Simulation summary

Formula; Symmetry; Case; Theory; Remark; Result
cubic Sc2O3; Ia-3; Mg on Sc's site next to N on O's site, charge +3, C1 symmetry, local vibrational mode: the 2nd highest of 2, an asymmetric O-N-O stretch; r²SCAN; its lab check passed, but had no case like this; "isotope shift of the harmonic wavenumber (¹⁵N in place of ¹⁴N at the defect's N) -17.6 cm-1; isotope shift of the harmonic wavenumber (¹⁸O in place of ¹⁶O at an O 1.39 Å from the defect's N) -15.0 cm-1"
HfO2; Pca21; N on O's site next to Sc on Hf's site, charge +3, at a 3-fold site of O, C1 symmetry, local vibrational mode: the 2nd highest of 2, an asymmetric O-N-O stretch; r²SCAN; its lab check passed, but had no case like this; isotope shift of the harmonic wavenumber (¹⁵N in place of ¹⁴N at the defect's N) -17.5 cm-1
diamond-cubic Ge; Fd-3m; Si_Ge–O_i pair, at the measured lattice, charge 0, Cs symmetry, local vibrational mode: the 3rd highest of 4, mainly a stretch of Ge-Si; r²SCAN; -; isotope shift of the harmonic wavenumber (³⁰Si in place of ²⁸Si at the defect's Si) -11.1 cm-1
α-GaN; -; B_Ga–Li_Ga pair, charge -1, C1 symmetry, local vibrational mode: the 3rd highest of 9, mostly of atoms other than the defect's B and Li, in a phonon gap; r²SCAN; its lab check passed, but had no case like this; isotope shift of the harmonic wavenumber (⁶Li in place of ⁷Li at the defect's Li) 1.1 cm-1
MgO; Fm-3m; B_Mg–B_Mg pair, charge -1, C2v symmetry, local vibrational mode: the 4th highest of 5, shared by the defect's B and B; r²SCAN; its lab check passed, but had no case like this; isotope shift of the harmonic wavenumber (¹⁰B in place of ¹¹B at both of the defect's B) 26.4 cm-1
4H-SiC; P63mc; C on Si's site next to vanadium (V, which isn't a vacancy) on Si's site, 4H polytype, charge 0, C1 symmetry, local vibrational mode: the 6th highest of 6, mostly of atoms other than the defect's C, in a phonon gap; r²SCAN; its lab check passed, but had no case like this; isotope shift of the harmonic wavenumber (¹³C in place of ¹²C at the defect's C) -0.8 cm-1
wurtzite ZnO; P63mc; S on O's site next to a vacancy of Zn, charge -2, Cs symmetry, local vibrational mode: the highest of 4 found about its light atoms, in a phonon gap; r²SCAN; its lab check passed, but had no case like this; isotope shift of the harmonic wavenumber (³⁴S in place of ³²S at the defect's S) -7.1 cm-1
cuprite (Cu2O); -; N_O–Zn_Cu pair, charge 0, C3v symmetry, local vibrational mode: the 2nd highest of 2, 2-fold degenerate; r²SCAN; its lab check passed, but had no case like this; isotope shift of the harmonic wavenumber (¹⁵N in place of ¹⁴N at the defect's N) -17.4 cm-1
hexagonal La2O3; -; Hf_La–O_i pair, charge -1, C3 but nearly C3v symmetry, local vibrational mode: the 2nd highest of 4, mostly of atoms other than the defect's O; r²SCAN; "its lab check passed, but had no case like this; the structure may be metastable in r2SCAN"; isotope shift of the harmonic wavenumber (¹⁸O in place of ¹⁶O at the defect's O) -1.0 cm-1
monoclinic ZrO2; -; La_Zr–Si_Zr pair, charge -1, C1 symmetry, local vibrational mode: the highest of 3, mainly a stretch of O-Si; r²SCAN; its lab check passed, but had no case like this; "isotope shift of the harmonic wavenumber (³⁰Si in place of ²⁸Si at the defect's Si) -5.8 cm-1; isotope shift of the harmonic wavenumber (¹⁸O in place of ¹⁶O at an O 1.62 Å from the defect's Si) -37.8 cm-1"
zinc-blende SiGe; -; P_Ge–O_i pair, an ordered alloy, charge +1, Cs symmetry, local vibrational mode: the 7th highest of 7, in a phonon gap; r²SCAN; its lab check passed, but had no case like this; isotope shift of the harmonic wavenumber (¹⁸O in place of ¹⁶O at the defect's O) -0.3 cm-1
cubic Y2O3; -; Al_Y–Al_Y pair, charge 0, C1 symmetry, local vibrational mode: the highest of 3, mainly a stretch of O-Al; r²SCAN; "its lab check passed, but had no case like this; the structure may be metastable in r2SCAN"; isotope shift of the harmonic wavenumber (¹⁸O in place of ¹⁶O at an O 1.82 Å from the defect's Al) -6.9 cm-1